DFT results

clean NiAl(110) surface, ordered monolayer of the phosphonic acid C12H27O3P (R-PO(OH)2 → RPO3* + H2, R = dodecyl), 3.46 molecules per nm², 2 per cell
functional: rev-vdW-DF2
remark: the molecules pull a cation off the surface, and may etch it
no. of gauche bonds in tails: 0 per cell
average number of bonds formed with the substrate: 3.5 per molecule
avg. bond length, adsorbate O to substrate Al: 1.83 Å
O(molecule)–Ni(surface) bond length: 2.18 Å

bare Ti(0001), ordered monolayer of the phosphonic acid C4H11O3P (R-PO(OH)2 → RPO3H* + ½ H2, R = butyl), 4.49 molecules per nm², 1 per cell
functional: rev-vdW-DF2
remark: r2SCAN+rVV10's magnetism here may be an artefact; without spin, though the layer may be magnetic
no. of gauche bonds in tails: 0 per cell
average number of bonds formed with the substrate: 4 per molecule
avg. bond length, adsorbate O to substrate Ti: 2.18 Å

clean TiC(100) surface, ordered monolayer of the phosphonic acid C12H27O3P (R-PO(OH)2 → RPO3H* + ½ H2, R = dodecyl), 3.57 molecules per nm², 1 per cell
functional: rev-vdW-DF2
no. of gauche bonds in tails: 0 per cell
average number of bonds formed with the substrate: 2 per molecule
avg. bond length, adsorbate O to substrate Ti: 2.06 Å